EAM (force field) predicts that AuCuZr (space group P-6m2) has a B0 of 120 GPa.

MACE-MPA-0 (machine-learned potential) predicts that HfO3Zn (space group R3c) (remark: doubtful) has a B0 of 187 GPa.

PBEsol gives CsRb2Au3P2 (space group R-3m) a B0 of 24 GPa.

PBEsol gives BaCu2Pt2 (space group I4/mmm) a B0 of 105 GPa.